Formula & Theory & Remark & Activation barrier from the adsorbed reactant [eV] \\
\hline
the reaction CCHCHC* → 2 CHC* on Ru(10-11) & rev-vdW-DF2 & this method missed its lab check & 1.47 \\